First-principles data

[HSE06 hybrid DFT] Zn₄SeS₃ (space group P4̄3m), interstitial palladium atom, alloy with an ordered atomic arrangement: closest palladium–sulfur distance, charge state +2 = 2.63 Å, closest palladium–zinc distance, charge state +1 = 2.59 Å, closest palladium–sulfur distance, charge state 0 = 2.45 Å
[PBE0-D3(BJ)//ωB97X-D3(BJ)] reaction intermediate of Sc(CH₃)₂Cl + Al(CH₃)₃ → Sc(CH₃)₃ + Al(CH₃)₂Cl (ligand exchange, gas phase), 2S+1 = 1, both reactant-side and product-side bonds present (remark: not checked against measurements): H_rel (298 K, separated reactants as zero) = -143.7 kJ mol⁻¹
[harmonic transition-state theory on optB88-vdW//rev-vdW-DF2] reaction Ti(CH3)2Cp2* + H* → Ti(CH3)2(Cp)* + CpH* on N/Ti-terminated TiN(100) (remark: the same calculation in rev-vdW-DF2 missed its lab check on barriers; only an estimate, as no saddle converged): log10 of the forward rate constant in s⁻¹ at 200 °C, per site at unit coverages = -5.7, log10 of the forward rate constant in s⁻¹ at 300 °C, per site at unit coverages = -2.5, log10 of the forward rate constant in s⁻¹ at 400 °C, per site at unit coverages = -0.2, log10 k_b (s⁻¹ per site, unit coverages) at 300 °C = -9.0
[HSE06 on r2SCAN geometries] amorphous oxide of In and Zn in the atomic ratio 1:2, Zn atom (bonded to 6 O; to 5 O without the defect; 3.92 Å from the defect) at interstitial H (charge -1; as H on metal; nearest metals Zn at 1.7 Å, In at 2.0 Å, Zn at 2.7 Å, In at 2.8 Å and Zn at 2.9 Å) (remark: such values missed their lab check; a learned potential made the glass; usually not the lowest form at this charge; includes a lasting rearrangement of the glass; the sign means little, as η is near 1): ⁶⁷Zn quadrupolar coupling constant C_Q = -10.9 MHz
[r2SCAN meta-GGA] ruthenium aluminide (space group Pm3̄m), Cu_Ru + N_i defect complex, CsCl structure type, 108-site supercell model, r = 3.72 Å, 1 common host neighbor, N next to 2 Al and 4 Ru: excess relaxation volume of the pair over the two separated defects combined = -0.1 Å3, maximum host-atom displacement = 0.34 Å, Cu Bader charge = -0.82 e, shortest copper-aluminum distance = 2.49 Å, offset Δr(Cu) from the lattice site = 0.06 Å, N Bader charge = -1.70 e
[rev-vdW-DF2 on r2SCAN+rVV10 geometries] amorphous silicon oxycarbide with 9% C and no H (modelled as Si42C10O64), reaction Si-O + HBr → Si-Br + H-O of one molecule with one Si-O bond, at one 1.67 Å bond picked as typical, with the attacked Si bonded to 3 O and 1 C, and the leaving O to 2 Si at an angle of 131° to the bond (remark: the same calculation in r2SCAN+rVV10 missed its lab check on reaction energies; the glass is a bond-switching model): E(product) − E(empty glass) − E(free molecule) = 1.42 eV
[DD-r2SCAN] carbon (space group Fd3̄m), silver substitutional, μ_tot(q = +2) = 1 μB, μ_tot(q = +1) = 2 μB (remark: the spin is unsure; such values missed their lab check): E_em for electron capture at q = +2 (vertical, if radiative) = 4.93 eV, E_abs for electron photoemission to the conduction band from q = +1 (vertical) = 5.30 eV, vertical emission energy for radiative hole capture at charge state +1 = 0.29 eV, vertical photoionization energy for hole emission from charge state +2 = 0.65 eV
[r2SCAN+rVV10//rev-vdW-DF2] Rh(cyclo[CCHCHCHCH]) adsorbed on Al/Rh-terminated RhAl(110) precovered with 2.0 Al(CH3) per nm², 1.01 nm² of surface per periodic cell (remark: the same calculation in rev-vdW-DF2 missed its lab check on clean surfaces; an adsorbed state may be short-lived): formation energy E_f with respect to solid rhodium and gaseous CH₄ and H₂ = 5.69 eV, change in adsorbate binding energy from the clean surface (positive = weakened, negative = strengthened) = -1.23 eV
[HSE06-D3(BJ)//r2SCAN+rVV10 with a ωB97M-V cluster correction] Ge(111) surface with each topmost Ge atom bonded to one H atom, etch step (*Ge)2GeCl2 + HCl(g) → (*Ge)GeCl3 + *GeH (HCl breaking the Ge-Ge back bond; once the site has reacted with 1 HCl), computational cell spanning 1.25 nm² in the surface plane (remark: not checked against measurements): reactant adsorption energy (negative if bound) = -0.25 eV, E_rxn (product minus isolated reactants) = -0.01 eV
[r2SCAN+rVV10] bare Ru(0001) surface, band of the rock of CH3 bonded to N (mixed with the Hf-N stretch of N bonded to two C and Hf; skeletal bend at N bonded to two C and two Ru; the 4th highest in wavenumber of 4 such; 2 modes per cell) at the reacting site after the step Hf(NMe2)4 → Hf(NMe2)3* + NMe2*, cell covering 1.0 square nanometres (remark: not checked against measurements; the product may have lower forms): infrared band strength per cell for out-of-plane polarisation = 6.4 km/mol
[r2SCAN+rVV10] gallium and phosphorus co-doped tetragonal-phase Hf₀.₅Zr₀.₅O₂ (P42/nmc), at 6.25% and 6.25% of cation sites, respectively, σ = 0, single SQS configuration, Hf₁₄Zr₁₄Ga₂P₂O₆₄ (remark: the tetragonal cell is distorted, and is tetragonal only on average): average Born effective charge of Ga = 3.34 e, average Born effective charge of Hf = 5.23 e, average Born effective charge of Zr = 5.33 e, average Born effective charge of P = 4.10 e, average Born effective charge of O = -2.54 e
[r2SCAN on HSE06 geometries] MgO (space group Fm-3m), Mn on Mg's site, charge +2, spin 3/2, about Oh symmetry, nucleus: Mn with 6 O at 1.93 Å, part of the defect and with the most spin: atomic spin population (Voronoi partitioning) = 2.863 electrons
[rev-vdW-DF2] Ni(tmeda)Cl₂* + Al(C₂H₅)₂* → Ni(tmeda)Cl* + Al(C₂H₅)₂Cl* on Al-terminated NiAl(100), tmeda: tetramethylethylenediamine (remark: this method puts whole depositions too far uphill): ΔE_rxn (species adsorbed separately) = -0.07 eV
[optB86b-vdW on r2SCAN geometries] tantalum carbide (space group Fm3̄m), vacancy-mediated migration of sodium, Ta-substitutional, in a pair with V_Ta, rich limits at Δμ_i = 0 or zero vacancy formation energy, whichever is reached first, without other compounds (remark: the same calculation in r2SCAN missed its lab check; diffusion in real samples may be far faster): diffusion activation energy at the equilibrium vacancy concentration under Ta-rich conditions = 8.58 eV, diffusion activation energy at the equilibrium vacancy concentration under C-rich conditions = 7.99 eV
[r2SCAN on HSE06 geometries] hexagonal gallium nitride, defect pair of phosphorus at the nitrogen position and boron at the gallium position, charge +1, spin 1/2, about Cs symmetry, nucleus: Ga with 4 N at 1.95 to 2.09 Å, 3.1 Å from the atom with the most spin (remark: this charge is never the stable one; the isotropic part lacks core polarization; in a test radical the isotropic part was over 25% off the all-electron value): ⁶⁹Ga isotropic hyperfine coupling = -26.3 MHz, axial hyperfine coupling constant b of ⁶⁹Ga (with A∥ = a + 2b) = 1.59 MHz
[LAK on r2SCAN geometries] amorphous 2:1:3 indium-gallium-zinc oxide, O atom (bonded to 2 Ga and 2 Zn; 2.49 Å from the defect) at an O vacancy holding one H (charge +1; as H on metal; the missing O was bonded to 1 In, 1 Ga and 2 Zn; nearest metals Zn at 1.8 Å, Zn at 1.9 Å, In at 2.2 Å, Ga at 2.3 Å and Zn at 3.4 Å) (remark: such values missed their lab check; a learned potential made the glass): ¹⁷O quadrupolar coupling constant C_Q = 3.66 MHz